Calculated properties

r²SCAN+rVV10 run on TlScSnTe3 (P21/m) finished: barycentre of the filled part of the Sn 5s band referenced to the valence band edge Ev = -7.10 eV, electron occupation of the 5p subshell per tin atom = 2.2, electron occupation of the 5s subshell per tellurium atom = 1.8, barycentre of the filled part of the Te 5s band referenced to the valence band edge Ev = -11.47 eV, electron occupation of the 5p subshell per tellurium atom = 4.5, barycentre of the filled part of the Te 5p band referenced to the valence band edge Ev = -2.85 eV
r²SCAN+rVV10 run on monoclinic Tl2Cd3Sb3 (C2/m) finished: barycentre of the filled part of the Sb 5s band referenced to the valence band edge Ev = -9.05 eV, electron occupation of the 5p subshell per antimony atom = 4.0, barycentre of the filled part of the Sb 5p band referenced to the valence band edge Ev = -2.25 eV
r²SCAN+rVV10 run on Rb2SnI2Cl2 (I4/mmm) finished: barycentre of the filled part of the I 5p band referenced to the valence band edge Ev = -2.32 eV, electron occupation of the 3p subshell per chlorine atom = 5.5, barycentre of the filled part of the Cl 3p band referenced to the valence band edge Ev = -4.18 eV
r²SCAN+rVV10 run on orthorhombic InK2Cl3 (Pmmn) finished: barycentre of the filled part of the Cl 3p band referenced to the valence band edge Ev = -2.71 eV